| crystal | symmetry | theory | result |
|---|---|---|---|
| CdAs2 | I4122, no. 98 | PET-MAD-S 1.6+D3(BJ) (machine-learned potential) | stiffness matrix element C44 29.73 GPa; ν_VRH 0.295 |
| UCo4Sn | F-43m, no. 216 | PBEsol+SOC | density of states within about 0.4 eV of the Fermi energy 1.434 states/eV per atom |
| LaKF4 | P4/mmm, no. 123 | DFT (LDA) | V/N 16 Å^3/atom |
| Cu2O3 | Fdd2, no. 43 | MACE-MPA-0+D3(BJ) (machine-learned potential) | V/N 10 Å^3/atom |